Computed values

rev-vdW-DF2 predicts that the MoCl(a) → Mo(a) + Cl(a) step on a hexagonal MoSi2(10-11) slab terminated by Si (remark: this method puts whole depositions too far uphill) has a ΔE of reaction with adsorbates at infinite separation of 0.74 eV.

optB88-vdW//r2SCAN+rVV10 gives the reaction Hf(OtBu)4 → Hf(OtBu)3* + OtBu* (Hf(OtBu)4 = tetrakis(tert-butoxo)hafnium) on OH-terminated amorphous Al2O3 (7.2 OH nm⁻²) (2.22 nm² surface unit cell) (remark: not checked against measurements; one patch of a glass that a learned potential made; other bonds change too; the slab has a lower form) an energy of the adsorbed products relative to the separated reactants, with surface annealing of -2.16 eV.

RPBE//rev-vdW-DF2 predicts that the reaction RuO(dmbd)* → Ru(dmbd)* + O* on Ru(10-11) (dmbd: 2,3-dimethylbutadiene) (remark: this method puts whole depositions too far uphill) has a ΔE of reaction with adsorbates at infinite separation of -0.34 eV.

r2SCAN+rVV10//rev-vdW-DF2 predicts that the reaction CuI* + H* → Cu* + HI* on Al-terminated θ-CuAl2(001) (remark: this method puts whole depositions too far uphill; the surface itself rearranges) has a ΔE of reaction with adsorbates at infinite separation of 1.66 eV.

optB88-vdW//r2SCAN+rVV10 predicts that the reaction Ge2H6 → GeH3* + GeH3* on bare Si0.5Ge0.5(100), with buckled dimers (p(2×2)) (1.22 nm² cell) (remark: not checked against measurements; one random arrangement of the alloy) has a reaction energy before product desorption, relative to the separated reactants of -1.94 eV.

rev-vdW-DF2 predicts that the reaction Ni(cyclo[C(CHCH3)CHCHCHCH])(EtCp)* → Ni(EtCp)* + cyclo[C(CHCH3)CHCHCHCH]* on Ni-terminated δ-Ni2Si(100) (axes b < a < c) (remark: this method puts whole depositions too far uphill) has a ΔE of reaction with adsorbates at infinite separation of -0.22 eV.

HSE06-D3(BJ)//r2SCAN+rVV10 predicts that the reaction CF3COOH → O2CCF3* + H* (opening one of the surface's Si-O bonds) on amorphous SiO2 with 4.1 OH per nm² (1.45 nm² cell) (remark: not checked against measurements; one patch of a glass that a learned potential made; the slab has a lower form) has an energy of the adsorbed products relative to the separated reactants, with surface annealing of -0.51 eV.

RPBE//r2SCAN+rVV10 predicts that the reaction WF6 → WF5* + F* (dissociative adsorption) on Mo(110) surface, no adsorbates or surface termination groups (surface cell area 1.12 nm²) (remark: not checked against measurements; other bonds change too) has a reaction energy from separated reactants to product of -1.79 eV.

r2SCAN+rVV10//rev-vdW-DF2 predicts that the reaction RhO(Cp)* → Rh(Cp)* + O* on Rh(211) (remark: this method puts whole depositions too far uphill; a bond is so stretched that an adsorbate may be little more than its pieces; the slab's lower magnetic state isn't used) has a ΔE of reaction with adsorbates at infinite separation of 0.04 eV.

r2SCAN+rVV10 gives the reaction EtSH → SEt* + H* (by S-H scission; EtSH = ethanethiol) on OH-terminated amorphous HfO2 (6.7 OH nm⁻²) (1.19 nm² surface unit cell) (remark: not checked against measurements; one patch of a glass that a learned potential made; other bonds change too) an energy of the adsorbed products relative to the separated reactants, with surface annealing of -0.90 eV.

r2SCAN+rVV10//rev-vdW-DF2 gives the reaction BH2N(C(CH3)(NCH(CH3)2))(CH(CH3)2)* → BHN(C(CH3)(NCH(CH3)2))(CH(CH3)2)* + H* on Cu(111) (remark: not checked against measurements) a ΔE of reaction with adsorbates at infinite separation of 0.27 eV.

r2SCAN+rVV10//rev-vdW-DF2 predicts that the surface reaction CH3N(C)CH2CH(CH2)O_ads → CH3N(C)CH2CHCH2_ads + O_ads on single-crystal Ni(111) (remark: not checked against measurements) has a ΔE of reaction with adsorbates at infinite separation of -0.61 eV.